Simulation summary

With DFT-r2SCAN, we obtain for an In atom (bonded to 5 O; to 6 O without the defect; 2.62 Å from the defect) at an O vacancy (charge 0; the missing O was bonded to 3 In; nearest metals In at 1.9 Å, In at 2.0 Å, In at 2.6 Å, Ga at 2.7 Å and Ga at 3.2 Å) in amorphous In-Ga-Zn oxide (In:Ga:Zn = 2:1:3) (remark: not checked against measurements; a learned potential made the glass; with the core hole its sign may differ) an initial-state In 1s core-level binding energy shift relative to the In average in the defect-free film of 0.10 eV and an initial-state indium 1s core-electron binding energy minus that of the same atom without the defect of 0.24 eV.